Simulation summary

rhombohedral CdAlAsTe [R3m, #160], (01-18) face by r2SCAN meta-GGA → surface energy 0.41 J/m2
BaZrTeO6 [P-31c], (0001) surface by r2SCAN meta-GGA → surface energy 0.71 J/m2